According to DFT-r2SCAN, ordered Ga0.5Al0.5O in #166 has a cell parameter a of 2.801 Å, a cell parameter along the c axis of 18.18 Å, a theoretical density of 5.189 g cm⁻³, an average nearest-neighbor distance of 1.931 Å, a shortest bond length from Al to its first coordination sphere of 1.891 Å and a d_max from Al to its first coordination shell of 1.891 Å.